At the r2SCAN+rVV10 level, Eu4P2I3 (P-3m1) shows a volume per atom of 33.1 A^3/atom.
At the r²SCAN level, BiPd7 (Fm-3m) shows a Pd 4d orbital occupancy per atom of 9.3, an occupied Pd 4d band center relative to the Fermi level of -2.43 eV, a Bi 6s orbital occupancy per atom of 1.7, an occupied Bi 6s band center relative to the Fermi level of -11.42 eV, a Bi 6p orbital occupancy per atom of 2.8 and an occupied Bi 6p band center relative to the Fermi level of -4.82 eV.
At the r²SCAN level, Ca2Ba3Ge2N6 (C2/c) shows a single-crystal elastic constant C11 of 152 GPa, a single-crystal elastic constant C12 of 64.8 GPa, a single-crystal elastic constant C13 of 40.8 GPa, a single-crystal elastic constant C22 of 95.8 GPa, a single-crystal elastic constant C23 of 49.1 GPa and a single-crystal elastic constant C33 of 119 GPa.
According to r2SCAN+U, Pu3AgTl2O12 (R-3m) has a formation energy from the elements of -1.84 eV/atom.
According to r²SCAN, Pt2MgAcLi (I-4m2) has an Ac 6d projected DOS at the Fermi level (states/eV per Ac atom) of 0.70, an Ac 5f projected DOS at the Fermi level (states/eV per Ac atom) of 0.13 and a Pt 5d projected DOS at the Fermi level (states/eV per Pt atom) of 0.15.
According to r²SCAN, Nd(OH)Se (P21/m) has a m_h* along b of 0.48 mₑ, a m*_h,a of 1.1 mₑ and a hole effective mass perpendicular to the ab plane of 10 mₑ.
According to r²SCAN, RhFeTa2 (P4/mmm) has a shortest Ta–Fe distance of 2.64 Å and a shortest Ta–Rh distance of 2.78 Å.
According to r2SCAN+U, Li2Fe(PO4)2 (P-1) has a m_e* of 12.00 mₑ.
At the r2SCAN+rVV10 level, Ba4GeP4 (P-43n) shows a G of 23.2 GPa, an elastic modulus of 59.4 GPa, a Poisson ratio (ν) of 0.28, a mass density of 4.41 g/cm3, a bulk modulus of 44.8 GPa and a universal anisotropy of 0.42.
At the r²SCAN level, PdYbF4 (I4/mcm) shows a G of 36.2 GPa, an elastic modulus of 97.5 GPa, a Poisson ratio (ν) of 0.34, a mass density of 7.21 g/cm3, a bulk modulus of 104 GPa and a universal anisotropy of 0.22.
At the r²SCAN level, ScNi2Pt (P4/mmm) shows an average Bader charge of Sc of 1.59 e, an average Bader charge of Ni of -0.21 e and an average Bader charge of Pt of -1.16 e.
According to r²SCAN, TaGaBa2O6 (Fm-3m) has a splitting of the top two valence bands of 0.00 eV.
According to r2SCAN+rVV10, CoVS3 (P21/m) has a formation energy from the elements of -0.86 eV/atom.
At the r²SCAN level, La3Ni6Sb5 (Pmmn) shows a La 5d projected DOS at the Fermi level (states/eV per La atom) of 0.58, a La 4f projected DOS at the Fermi level (states/eV per La atom) of 0.093, a Ni 3d projected DOS at the Fermi level (states/eV per Ni atom) of 0.74, a Sb 5s projected DOS at the Fermi level (states/eV per Sb atom) of 0.021 and a Sb 5p projected DOS at the Fermi level (states/eV per Sb atom) of 0.38.
At the r²SCAN level, Os2Yb2O7 (Imma) shows a computed energy gap for the semiconducting spin direction of 0.70 eV.
At the r2SCAN+rVV10 level, V2ZnO2F8 (P-1) shows a single-crystal elastic constant C45 of 3.1 GPa, a single-crystal elastic constant C46 of 4.9 GPa and a single-crystal elastic constant C56 of 5.2 GPa.